{"compound": "GeSi2P4", "space_group": "C2", "method": "r²SCAN+rVV10", "average volume per atom [Å^3/atom]": 19.4}
{"compound": "LaO2", "space_group": "C2/m, No. 12", "method": "the learned potential PET-MAD, at its own relaxed structure and not DFT's", "volume V after geometry optimisation with a machine-learned force field [Å^3/atom]": 16.13, "MLIP formation energy (MLIP-relaxed structures) [eV per atom]": -3.048, "MLIP energy above competing phases (MLIP-relaxed structures) [meV atom⁻¹]": 116}
{"compound": "Zr3Cu5", "space_group": "I4/mmm", "method": "r2SCAN meta-GGA", "average volume per atom [Å^3/atom]": 15.8}
{"compound": "Nb3SiC", "space_group": "Cmcm", "method": "r2SCAN meta-GGA", "crystallographic density Dx [g cm⁻³]": 7.35, "energy above the convex hull of competing phases [meV atom⁻¹]": -1, "cohesive energy Ec [eV per atom]": 7.03, "Fermi-level density of states [per eV per atom]": 0.44}